Calculated properties

The band of the rock of CH3 bonded to Si (the highest in wavenumber of 3 such; 3 modes per cell) at the reacting site before the step Cl* + SiMe3* → SiMe3Cl (earlier: SiMe3Cl dissociates at its bond to Cl) on adsorbate-free Ir(111) (A_cell = 1.0 nm²) was studied in DFT (PBEsol) (remark: such values missed their lab check in r2SCAN+rVV10), where its harmonic wavenumber (intensity-weighted mean) equals 783 cm-1.
An O atom (neighbours Zn at 2.00 Å (which has 4 O), In at 2.05 Å (5 O), In at 2.13 Å (6 O), Zn at 2.18 Å (5 O)) in amorphous In-Ga-Zn oxide (In:Ga:Zn = 2:1:3) (defect-free, quenched sample 6, 1 eV broadening, energy scale calibrated to ZnO's measured peak) was studied in r2SCAN with a full core hole (remark: such values missed their lab check; a learned potential made the glass), where its onset of the O K-edge absorption (where the cross-section reaches 0.25 Mb) equals 531.99 eV, its centroid of the O K-edge absorption (over 528 to 548 eV) equals 538.24 eV, its peak energy of the O K-edge absorption (1st of 2 peaks) equals 534.2 eV and its peak energy of the O K-edge absorption (2nd of 2 peaks) equals 538.3 eV.
Within r2SCAN meta-GGA, cobalt on the titanium site (Co(Ti)) in anatase (titanium dioxide) (total magnetic moment 4 μB for q = -1 and 3 μB for q = -2) (remark: such energies were too low in their lab check) is found to have a vertical photoionization energy (electron release from charge -2) of 1.34 eV.
O on P's site next to S on P's site in zinc-blende InP (space group F-43m) (charge +1, spin 1/2, about Cs symmetry, nucleus: P with 4 In at 2.55 to 2.58 Å, 2.58 Å from the atom with the most spin, mean of 2 alike) was studied in r2SCAN on HSE06 geometries (remark: this charge is never the stable one; the isotropic part lacks core polarization), where its isotropic ³¹P hyperfine coupling a equals 118 MHz and its axial ³¹P hyperfine coupling b (A∥ = a + 2b) equals 14.1 MHz.
Within HSE06 on r2SCAN+rVV10 geometries, wurtzite Al0.67Sc0.33N with C on 2.08% of the anion sites and O on 2.08% of the anion sites (stress-free, one quasi-random Al32Sc16CN46O cell, uniform polarization reversal through the layered hexagonal structure) (remark: not checked against measurements) is found to have a switching barrier of 81.5 meV per formula unit.
Within LAK on r2SCAN geometries, the 48 In atoms in In-Zn-O in the amorphous phase (In:Zn at. ratio 2:1) (quenched sample no. 3, free of defects) (remark: such values missed their lab check, which had only other elements; a learned potential made the glass) is found to have a mean size of the quadrupole coupling C_Q of ¹¹⁵In (over all) of 199 MHz, a mean size of the quadrupole coupling C_Q of ¹¹⁵In (over the 23 bonded to 5 O) of 224 MHz and a mean size of the quadrupole coupling C_Q of ¹¹⁵In (over the 24 bonded to 6 O) of 170 MHz.
GaN(10-10):NH2,H (one NH2 per top Ga, one H per top N) with 4.1 NH2 nm⁻² → Br (A = 0.99 nm² per surface cell) was studied in RPBE//r2SCAN+rVV10, where its shift of the vacuum level from the unmodified surface (against the potential deep in the slab) equals 0.80 eV.
a Cr adatom on bare MgO(100) was studied in r2SCAN+rVV10, where its distance to the nearest O atom (at the easiest hop's saddle) equals 2.79 Å, its height above the clean surface's outermost atom (at the easiest hop's saddle) equals 2.41 Å, its Bader charge (at the easiest hop's saddle) equals 0.01 e and its magnitude of its Hirshfeld spin moment (at the easiest hop's saddle) equals 5.54 μB.
Within ωB97M-V//ωB97X-D3(BJ), gaseous W(CO)5 (name: pentacarbonyltungsten) is found to have an adiabatic electron affinity of 2.07 eV.
Within transition-state theory on rev-vdW-DF2//r2SCAN+rVV10, the reaction BCl3 → BCl2* + Cl* (dissociative adsorption) on bare Pt(111) (1.07 nm² cell) (remark: r2SCAN+rVV10 missed its lab check on barriers; its electronic state is in doubt) is found to have a log10 of the rate constant of crossing the barrier in s⁻¹ (from the adsorbed state, 100 °C) of 11.5, a log10 of the rate constant of crossing the barrier in s⁻¹ (from the adsorbed state, 200 °C) of 11.8, a log10 of the rate constant of crossing the barrier in s⁻¹ (from the adsorbed state, 300 °C) of 12.1 and a log10 of the rate constant of crossing the barrier in s⁻¹ (from the adsorbed state, 400 °C) of 12.2.
the oxidative addition Rh(acac)(cod)(g) + CH3OH(g) → RhH(CH3O)(acac)(cod)(g) (acac: acetylacetonate, cod: 1,5-cyclooctadiene) was studied in r2SCAN-D4//ωB97X-D3(BJ) (remark: the same calculation in ωB97M-V missed its lab check on transition metals' reaction enthalpies; a species has a lower, rearranged form), where its reaction enthalpy at 298 K equals 66.7 kJ/mol.
An O atom (bonded to 4 In; 3.03 Å from the defect) at interstitial H (charge -1; as a hydroxyl; nearest metals In at 2.5 Å, In at 2.7 Å, In at 2.8 Å, In at 2.9 Å and In at 2.9 Å) in amorphous In2O3 was studied in HSE06 on r2SCAN geometries (remark: such values missed their lab check; a learned potential made the glass; it may ionize in a larger cell; metals trap two of the electrons, and in HSE06 such forms are almost never as stable as charge +1; includes a lasting rearrangement of the glass), where its quadrupole coupling C_Q of ¹⁷O equals 1.50 MHz.
Within r2SCAN with semicore states, a Ga atom (bonded to 4 O at 1.84 to 1.89 Å) in am-Ga2O3 (quenched sample no. 8, free of defects) (remark: such values missed their lab check; a learned potential made the glass) is found to have a quadrupole coupling C_Q of ⁷¹Ga of 10.7 MHz.
Within LAK on r2SCAN geometries, an O atom (bonded to 4 In; 2.52 Å from the defect) at an O vacancy (charge +2; the missing O was bonded to 4 In; nearest metals In at 2.0 Å, In at 2.5 Å, In at 2.9 Å, In at 3.0 Å and Zn at 3.2 Å) in In-Zn-O in the amorphous phase (In:Zn at. ratio 5:1) (remark: such values missed their lab check; a learned potential made the glass; includes a lasting rearrangement of the glass) is found to have a quadrupole coupling C_Q of ¹⁷O of 1.96 MHz.
Al(CH3CH(CH2)CH3)2(CH2CHCH2)(ads) → Al(CH3CH(CH2)CH3)2(ads) + CH2CHCH2(ads) on the Al-terminated Ni2Al3(10-11) surface was studied in RPBE//rev-vdW-DF2 (remark: this method puts whole depositions too far uphill), where its reaction energy (each species adsorbed separately) equals -0.64 eV.
The recoil ejection of F from the surface of reconstructed m-HfO2(001) (initially bare) with 0.9 per nm² of O→2 F substitutions (8.717 eV F recoil perpendicular to and away from the surface, outermost site, 2 F–Hf surface bonds, cell area 1.06 nm², 0 K, one run) was studied in r2SCAN molecular dynamics (remark: the fragment may still share charge with the slab where its flight was stopped), where its rise of the F (at 55.91 fs) equals 3.52 Å.